compound; symmetry; system; functional; remark; ballistic conductance per unit cross-sectional area along the wire at 300 K [×10¹⁵ S/m²]
Al3Sc; Pm-3m; free-standing 0.65 nm diameter [100] nanowire, 8 atoms per repeat, as Al6Sc2, in a competing spin state with moments of up to 0.09 μB that sum to 0.16 μB; r²SCAN; "not checked against measurements; another spin state competes"; 0.713